Calculated properties

1. migration of the F atom deeper into tetragonal MoSi2 at its Si-terminated (112) surface, 1.2 F atoms/nm², from its most stable site up to 2.15 Å deep to that 2.15 to 4.3 Å deep: BEEF-vdW + harmonic transition-state theory on rescaled rev-vdW-DF2 geometries and vibrations (remark: not checked against measurements; a host atom moved far off its site) log10 of the rate constant in s⁻¹ (200 °C) -18.3, log10 of the rate constant in s⁻¹ (300 °C) -12.9, log10 of the rate constant in s⁻¹ (400 °C) -9.0
2. hydrogenated amorphous silicon carbonitride (SiCN:H) with 39% H (modelled as Si36N22C28H54), reaction Si-H + HCl → Si-Cl + H2 of one molecule with one Si-H bond, at one 1.49 Å bond picked as typical, with the attacked Si bonded to 2 H and 2 C, and the leaving H to 1 Si: transition-state theory on r2SCAN+rVV10 (remark: not checked against measurements; the glass is a bond-switching model; may be several orders of magnitude too high; no tunnelling or back reaction) log10 of the rate constant in s⁻¹ (once the molecule is beside the bond, 25 °C) -12.6, log10 of the rate per bond in s⁻¹ (in equilibrium with the gas at 1 bar, 25 °C) -12.6
3. gas-phase reaction SiI2(CH3)2 → SiI2CH2 + CH4: transition-state theory on CCSD(T)//PBE0-D3(BJ) with Lindemann falloff (remark: the same calculation in ωB97M-V missed its lab check on main-group rates) log10 of the rate constant in s⁻¹ (300 °C, in 100 Pa of N2) -21.9
4. SiN:H (amorphous, H content 20 at.%, model Si44N62H26), reaction Si-H + H2 → Si-H + H2 of one molecule with one Si-H bond, at one 1.47 Å bond picked as typical, with the attacked Si bonded to 1 H and 3 N, and the leaving H to 1 Si: transition-state theory on r2SCAN+rVV10 (remark: not checked against measurements; the glass is a bond-switching model; other bonds change too; may be several orders of magnitude too high; no tunnelling or back reaction) log10 of the rate constant in s⁻¹ (once the molecule is beside the bond, 25 °C) -33.4, log10 of the rate per bond in s⁻¹ (in equilibrium with the gas at 1 bar, 25 °C) -38.9
5. gas-phase reaction Al(N(CH3)2)2(iPr-amd) → Al(CH3CH(CH3)NC(CH2)NCH(CH3)CH3)(N(CH3)2) + HN(CH3)2, iPr-amd: N,N'-diisopropylacetamidinate: transition-state theory on ωB97M(2)//PBE0-D3(BJ) with Lindemann falloff (remark: the same calculation in ωB97M-V missed its lab check on main-group rates; the saddle lies below the separated products) log10 of the rate constant in s⁻¹ (300 °C, in 100 Pa of N2) -4.3
6. amorphous SiBCN with 8 at.% H (Si28B24N54C8H10 model), reaction Si-C + H2O → Si-OH + H-C of one molecule with one Si-C bond, at one 2.01 Å bond picked as typical, with the attacked Si bonded to 2 N and 2 C, and the leaving C to 4 Si at angles of 91°, 115° and 117° to the bond: transition-state theory on r2SCAN+rVV10 (remark: not checked against measurements; the glass is a bond-switching model; this glass's gap and easiest reactions may be those of defects; may be several orders of magnitude too high; rough, as the saddle's unstable mode wasn't resolved; no tunnelling or back reaction) log10 of the rate constant in s⁻¹ (once the molecule is beside the bond, 25 °C) 11.8, log10 of the rate per bond in s⁻¹ (in equilibrium with the gas at 1 bar, 25 °C) -62.5
7. organosilicate glass (SiCOH) with one methyl group to three Si (modelled as Si30C10O55H30), reaction Si-CH3 + H2O → Si-OH + CH4 of one molecule with one Si-CH3 bond, at one 1.83 Å bond picked as typical, with the attacked Si bonded to 3 O and 1 C, and the leaving C to 3 H and 1 Si at angles of 110°, 111° and 111° to the bond: transition-state theory on r2SCAN+rVV10 (remark: not checked against measurements; the glass is a bond-switching model; may be several orders of magnitude too high; no tunnelling or back reaction) log10 of the rate constant in s⁻¹ (once the molecule is beside the bond, 25 °C) -23.4, log10 of the rate per bond in s⁻¹ (in equilibrium with the gas at 1 bar, 25 °C) -23.5
8. outward diffusion of C at the Si-terminated PtSi(011) surface, axes b < a < c, 1.3 C atoms/nm², from its most stable site 2.37 to 4.73 Å deep to that up to 2.37 Å deep: r2SCAN+rVV10 + harmonic transition-state theory on rescaled rev-vdW-DF2 geometries and vibrations (remark: not checked against measurements) log10 of the rate constant in s⁻¹ (200 °C) 5.4, log10 of the rate constant in s⁻¹ (300 °C) 6.8, log10 of the rate constant in s⁻¹ (400 °C) 7.7
9. amorphous Al2O3, reaction Al-O + H2S → Al-SH + H-O of one molecule with one Al-O bond, at one 1.75 Å bond picked as typical, with the attacked Al bonded to 4 O, and the leaving O to 3 Al at angles of 123° and 132° to the bond: transition-state theory on r2SCAN+rVV10 (remark: not checked against measurements; a learned potential made the glass; other bonds change too; may be several orders of magnitude too high; the search is unsure in glasses with a metal; includes the molecule's move from another atom, where it may react more easily; the attacked bond doesn't fully break; no tunnelling or back reaction) log10 of the rate constant in s⁻¹ (once the molecule is beside the bond, 25 °C) -19.3
10. gas-phase reaction tmeda → CH3N(CH3)CHCH2 + HN(CH3)2, tmeda: tetramethylethylenediamine: transition-state theory on PBE0-D3(BJ) with Lindemann falloff (remark: the same calculation in ωB97M-V missed its lab check on main-group rates) log10 of the rate constant in s⁻¹ (300 °C, in 100 Pa of N2) -9.6
11. oxygen ingress at the θ-CuAl2(001) surface with Al termination, the most weakly bound atom of an adsorbed layer of 9.6 O atoms/nm² (7 per cell), with the others left on the surface, from its most stable site on the surface to that up to 2.15 Å deep: RPBE + harmonic transition-state theory on rescaled rev-vdW-DF2 geometries and vibrations (remark: not checked against measurements; the layer reconstructs the surface, and other reconstructions may be lower; a whole plane shifted sideways, so it may depend on the slab's size) log10 of the rate constant in s⁻¹ (200 °C) 7.2, log10 of the rate constant in s⁻¹ (300 °C) 8.2, log10 of the rate constant in s⁻¹ (400 °C) 9.0
12. OSG network (SiCOH) of composition Si27C18O45H54 with 1.5 silicon atoms per CH3 group, reaction Si-CH3 + H2O → Si-OH + CH4 of one molecule with one Si-CH3 bond, at one 1.84 Å bond picked as typical, with the attacked Si bonded to 3 O and 1 C, and the leaving C to 3 H and 1 Si at angles of 109°, 110° and 113° to the bond: transition-state theory on r2SCAN+rVV10 (remark: not checked against measurements; the glass is a bond-switching model; may be several orders of magnitude too high; no tunnelling or back reaction) log10 of the rate constant in s⁻¹ (once the molecule is beside the bond, 25 °C) -22.5, log10 of the rate per bond in s⁻¹ (in equilibrium with the gas at 1 bar, 25 °C) -23.4